Computed values

Formula	Space group	System	Functional	Remark	Result
H loss from adsorbed MoO(NH$_{2}$)(OH) to give MoO$_{2}$(NH$_{2}$)* and H* on β-Mo$_{2}$N(001) with Mo/N termination	-	-	rev-vdW-DF2	this method missed its lab check	activation barrier from the adsorbed reactant 0.95 eV
amorphous ternary oxide containing indium and gallium in a mole ratio of 1 to 1	-	O atom (bonded to 2 In and 2 Ga; 2.68 Å from the defect) at interstitial H (charge -1; as H on metal; nearest metals In at 1.8 Å, Ga at 2.3 Å, Ga at 2.9 Å, In at 3.0 Å and Ga at 3.2 Å)	DFT-r2SCAN	not checked against measurements; a learned potential made the glass; usually not the lowest form at this charge; without the cell's charged background, about 0.2 eV higher per unit of positive charge; with the core hole its sign may differ	initial-state O 1s binding-energy shift (relative to its element's mean in the defect-free film) -0.23 eV; initial-state O 1s binding-energy shift (relative to the same atom without the defect) -0.03 eV
the aqueous cleavage of the Si-O bond of Si(CH2Cl)(OH)2-OSiH3 (a cluster model of a low-k film or a silane's monolayer) by HF with H3O⁺	-	3 further explicit waters, etchant at 1 mol/L, its parts already together, associative path	ωB97M-V/SMD//B3LYP-D4	this method missed its lab check; the change with temperature is unreliable	Gibbs energy barrier at 80 °C (largest rise from the reactants or any minimum reached first) 79.9 kJ/mol; log10 of the Eyring rate per bond in s⁻¹ (80 °C, 1 mol/L of preassociated etchant) 1.0
SiI$_{2}$CH$_{3}$* → CH$_{3}$* + SiI$_{2}$* on Si-terminated PtSi(011) (b < a < c)	-	-	harmonic transition-state theory on r2SCAN+rVV10//rev-vdW-DF2	the same calculation in rev-vdW-DF2 missed its lab check on barriers	log10 of the forward rate constant in s⁻¹ (200 °C) -1.1; log10 of the forward rate constant in s⁻¹ (300 °C) 1.4; log10 of the forward rate constant in s⁻¹ (400 °C) 3.1; log10 of the backward rate constant in s⁻¹ (300 °C, per site at unit coverages) -1.7
Al-doped SiGe (F-43m, 6.25% of Ge sites substituted, 1.5×10²¹ cm⁻³)	-	ordered alloy supercell, periodic charge-neutral doping, pristine r2SCAN lattice constants, SOC not included	TASK on r2SCAN geometries	not checked against measurements	Fermi level below the valence band edge 0.460 eV; Fermi level below the conduction band edge 1.471 eV
gaseous YCl3(C2H4)⁻	-	doublet, anion of: trichloro(ethylene)yttrium	ωB97X-D3(BJ)	-	Hirshfeld charge on the Y atom 0.50 e; least positive Hirshfeld charge on one Cl atom -0.41 e; most positive Hirshfeld charge on one Cl atom -0.39 e; Hirshfeld charge on the ethylene ligand -0.31 e; Hirshfeld spin population on the Y atom 0.24; lowest Hirshfeld spin population on one Cl atom 0.01
a single Hf adatom on Ta(110)	-	-	DFT-PBEsol	the same calculation in r2SCAN+rVV10 missed its lab check on metal adatoms	adsorption energy from the free atom (negative if bound) -6.441 eV
polar o-Hf$_{0.5}$Zr$_{0.5}$O$_{2}$ with 6.25% of the cations replaced by Ce	-	lattice-matched to the polar phase's (001) plane under -2% biaxial strain, own minimum-energy orientation, cation disorder from a single Hf$_{15}$Zr$_{15}$Ce$_{2}$O$_{64}$ SQS	HSE06 on r2SCAN+rVV10 geometries	not checked against measurements	theoretical band gap (counting any defect levels) 4.04 eV
Al3Ti	I4/mmm	Ti on Al's site paired with one Al vacancy, D022 structure	RPBE + transition-state theory with r2SCAN vibrations	the same calculation in r2SCAN missed its lab check on diffusion in compounds; its lowest form is Ti vacancy plus 2 × Ti on Al's site; uses lower magnetic states in which it wasn't relaxed	log10 of the defect's own diffusion coefficient in cm²/s at 300 °C (along c) -16.9
GaMe3 adsorbed on 4H-SiC(0001), with one OH on each top Si atom	-	molecularly adsorbed at 1.02 per nm²	HSE06-D3//r2SCAN+rVV10	not checked against measurements; an idealized termination	adsorption energy (negative if bound) -0.59 eV
C adatom defect in free-standing monolayer phosphorene	-	-	DFT-HSE06	the same atoms are lower as another defect; not checked against measurements	formation energy when neutral (from graphite) 3.16 eV
wz-ZnO	-	(0001) film, equibiaxial strain +1% (tensile positive)	DFT (LDA)	the same calculation in r2SCAN+rVV10 missed its lab check	optical permittivity perpendicular to c 5.08; optical permittivity along c 5.08
atomic Br adsorbate on non-crystalline Al$_{2}$O$_{3}$ with 7.2 OH per nm²	-	coverage of 0.90 nm⁻²	r2SCAN+rVV10	one small patch, and a learned potential made the glass; the surface is metastable, as it has a lower form	net Bader charge on the adsorbate -0.24 e; vacuum level shift on adsorption 0.25 eV; magnitude of the adsorbate's Hirshfeld spin moment 0.61 μB
the gas-phase dissociative ionization e⁻ + PdCp(OH) → PdCp⁺ + OH + 2 e⁻	-	-	ωB97M-V//ωB97X-D3(BJ)	not checked against measurements; a ground state's spin is unsure	thermochemical threshold energy at 0 K 9.49 eV
HfZrO$_{4}$	No. 7	pair made of a C substitutional on O and a N substitutional on O ($\mathrm{C_{O}}$–$\mathrm{N_{O}}$), polar orthorhombic phase, alternating Hf and Zr (001) planes, charge state +3, at the O site coordinated by 2 Hf (2.04–2.13 Å) and 1 Zr (2.17 Å) and the O site coordinated by 2 Hf (2.13–2.25 Å) and 2 Zr (2.13–2.26 Å)	DFT-r2SCAN	such values missed their lab check	initial-state O 1s binding-energy shift from the perfect crystal (one atom 3.3 Å from the defect's centre, the higher in value of 2 sorts there) 0.71 eV; initial-state O 1s binding-energy shift from the perfect crystal (one atom 3.4 Å from the defect's centre) 0.59 eV; initial-state O 1s binding-energy shift from the perfect crystal (one atom 3.9 Å from the defect's centre) 0.63 eV; initial-state O 1s binding-energy shift from the perfect crystal (one atom 4.0 Å from the defect's centre) 0.63 eV; initial-state O 1s binding-energy shift from the perfect crystal (one atom 4.7 Å from the defect's centre) 0.63 eV
W	Im-3m	Cl migration by the interstitial mechanism, at the highest saddle for diffusion in three dimensions, Cl next to 5 W	DFT-r2SCAN	rough, from a coarse k-mesh	relaxation volume 19.4 Å³